hexagonal aluminum nitride (AlN) (space group P6₃mc), Al-site Na at a c-type TSD, [0001] Burgers vector, [0001] line, energetically preferred core among those found, defect–defect distance along the line 10.0 Å by dielectric-dependent r2SCAN hybrid on r2SCAN geometries (remark: the same calculation in r2SCAN missed its lab check in Si) → defect–dislocation interaction energy at defect charge q = -2, with attraction counted as positive 3.78 eV
cubic tantalum (Ta) (space group Im-3m), iridium replacing tantalum at the pure screw (1/2)⟨111⟩ dislocation, dislocation with b = 1/2⟨111⟩ lying along ⟨111⟩, defect–image distance 8.5 Å along the line by RPBE on PBEsol geometries (remark: the same calculation in r2SCAN missed its lab check; only the best place tried, as it's hardly bound or is repelled) → defect–dislocation interaction energy, with attraction counted as positive -0.05 eV
cubic silicon carbide (SiC) (space group F-43m), F_C at the Si-core Lomer edge dislocation, Burgers vector 1/2⟨110⟩, line along ⟨110⟩, glide plane (001), core structure: 5/7 ring, one defect per 12.3 Å of line by r2SCAN (remark: this method missed its lab check in Si; an electronic state is unsure; the crystal between the cell's cores is strongly sheared) → dislocation binding energy with the Fermi level at the middle of the band gap, positive if attractive, defect charge +2 in the bulk and +1 at the dislocation core 3.29 eV, defect–dislocation interaction energy at defect charge q = +3, with attraction counted as positive 2.72 eV, defect–dislocation interaction energy at defect charge q = +2, with attraction counted as positive 2.82 eV, defect–dislocation interaction energy at defect charge q = +1, with attraction counted as positive 3.30 eV
cubic indium phosphide (InP) (space group F-43m), F interstitial at the In-core 30° Shockley partial dislocation, Burgers vector 1/6⟨112⟩, line along ⟨110⟩, glide plane (111), core structure: glide set, with its core atoms paired along the line, one defect per 16.7 Å of line by r2SCAN (remark: this method missed its lab check in Si; includes the potential of a charged line, which depends on the cell) → dislocation binding energy (positive = attractive), EF at 65% of the gap above the VBM, charge +1 at the core and -1 in the bulk 1.39 eV, defect–dislocation interaction energy at defect charge q = +1, with attraction counted as positive 2.73 eV
cubic gallium antimonide (GaSb) (space group F-43m), Ga-site Fe at the 30° Sb-core Shockley partial, Burgers vector 1/6⟨112⟩, line along ⟨110⟩, glide plane (111), core structure: glide set, with its core atoms paired along the line, one defect per 17.3 Å of line by HSE06 on r2SCAN geometries (remark: the same calculation in r2SCAN missed its lab check in Si; one charge is missing in this method; includes the potential of a charged line, which depends on the cell; an electronic state is unsure) → binding energy to the dislocation (positive = attractive) at a Fermi level 0.1 eV above the VBM 0.45 eV, binding energy to the dislocation (positive = attractive) at a Fermi level 0.65 eV above the VBM 0.45 eV
cubic gallium phosphide (GaP) (space group F-43m), Zn interstitial at the P-core 30° Shockley partial dislocation, Burgers vector 1/6⟨112⟩, line along ⟨110⟩, glide plane (111), core structure: glide set, with its core atoms paired along the line, one defect per 15.4 Å of line by HSE06 on r2SCAN geometries (remark: the same calculation in r2SCAN missed its lab check in Si) → binding energy to the dislocation (positive = attractive) at a Fermi level 0.36 eV above the VBM 1.00 eV, binding energy to the dislocation (positive = attractive) at a Fermi level 1.34 eV above the VBM 2.80 eV
Pt (space group Fm-3m), interstitial Pt at the 1/2⟨110⟩ 60° dislocation, Burgers vector 1/2⟨110⟩, line along ⟨110⟩, glide plane (111), one defect per 8.3 Å of line by RPBE on PBEsol geometries (remark: the same calculation in r2SCAN missed its lab check in other metals; may not be converged with the cell's size) → defect–dislocation interaction energy, with attraction counted as positive 4.35 eV
cubic silicon (Si) (space group Fd-3m), Pb replacing Si at a full screw dislocation, Burgers vector 1/2⟨110⟩, line along ⟨110⟩, core structure: glide set, reconstructed with a double period, one defect per 15.4 Å of line by dielectric-dependent r2SCAN hybrid on r2SCAN geometries (remark: the same calculation in r2SCAN missed its lab check) → defect–dislocation interaction energy at defect charge q = 0, with attraction counted as positive 0.41 eV
cubic gallium arsenide (GaAs) (space group F-43m), substitutional C on the As site at the As-core vacancy-type Frank partial, (111) stacking fault bounded by a 1/3⟨111⟩ partial running along ⟨110⟩, minimum-energy core found, linear defect density 1 per 16.0 Å by r2SCAN (remark: this method missed its lab check in Si; includes the potential of a charged line, which depends on the cell) → binding energy to the dislocation (positive = attractive) at a Fermi level 0.09 eV above the VBM 1.08 eV, binding energy to the dislocation (positive = attractive) at a Fermi level 0.85 eV above the VBM 0.55 eV
cubic zinc selenide (ZnSe) (space group F-43m), zinc vacancy in the core of the 30° Zn-core Shockley partial, Burgers vector 1/6⟨112⟩, line along ⟨110⟩, glide plane (111), core structure: glide set, unreconstructed, one defect per 16.0 Å of line by r2SCAN (remark: this method missed its lab check in Si; includes the potential of a charged line, which depends on the cell) → defect–dislocation interaction energy at defect charge q = -2, with attraction counted as positive 1.72 eV
cubic boron arsenide (BAs) (space group F-43m), O interstitial at the B-core 30° Shockley partial dislocation, Burgers vector 1/6⟨112⟩, line along ⟨110⟩, glide plane (111), core structure: glide set, with its core atoms paired along the line, one defect per 13.5 Å of line by r2SCAN (remark: this method missed its lab check in Si; the clean dislocation would itself be charged) → defect–dislocation interaction energy at defect charge q = 0, with attraction counted as positive 2.24 eV
W (space group Im-3m), Bi on W's site at the ⟨100⟩ edge dislocation, Burgers vector ⟨100⟩, line along ⟨011⟩, glide plane (011), one defect per 8.9 Å of line by r2SCAN on PBEsol geometries (remark: this method missed its lab check) → defect–dislocation interaction energy, with attraction counted as positive 3.30 eV
ZnS (space group F-43m), Cl on S's site at the perfect screw dislocation, Burgers vector 1/2⟨110⟩, line along ⟨110⟩, core structure: shuffle set, in the middle of a six-membered ring, one defect per 15.2 Å of line by r2SCAN (remark: this method missed its lab check in Si; the core shifts or is rebuilt, so it depends on the defects' spacing) → binding energy to the dislocation (positive = attractive) at a Fermi level 0.12 eV above the VBM 0.60 eV, binding energy to the dislocation (positive = attractive) at a Fermi level 2.52 eV above the VBM 0.99 eV
cubic germanium (Ge) (space group Fd-3m), Pd substituting for Ge at the 90° Shockley partial, Burgers vector 1/6⟨112⟩, line along ⟨110⟩, glide plane (111), core structure: glide set, with the double-period reconstruction, one defect per 16.1 Å of line by dielectric-dependent r2SCAN hybrid on r2SCAN geometries (remark: the same calculation in r2SCAN missed its lab check in Si; an electronic state is unsure) → dislocation binding energy with the Fermi level at the middle of the band gap, positive if attractive, defect charge 0 in the bulk and -2 at the dislocation core 1.08 eV
cubic cadmium telluride (CdTe) (space group F-43m), Ag interstitial at the Te-core 30° Shockley partial dislocation, dislocation with b = 1/6⟨112⟩ and u = ⟨110⟩ on the (111) slip plane, lowest-energy core found, one defect per 18.5 Å of dislocation by HSE06 on r2SCAN geometries (remark: the same calculation in r2SCAN missed its lab check in Si; includes the potential of a charged line, which depends on the cell) → binding energy to the dislocation (positive = attractive) at a Fermi level 0.82 eV above the VBM 1.16 eV, binding energy to the dislocation (positive = attractive) at a Fermi level 1.46 eV above the VBM 1.16 eV
hexagonal cobalt (Co) (space group P6₃/mmc), substitutional Y solute on the Co site at the core of a basal-slip ⟨a⟩ edge dislocation, b = 1/3⟨11-20⟩, ξ ∥ ⟨1-100⟩, gliding on (0001), periodic images of the defect 8.7 Å apart along the line by RPBE (remark: the same calculation in r2SCAN missed its lab check in other metals) → defect–dislocation interaction energy, with attraction counted as positive 1.35 eV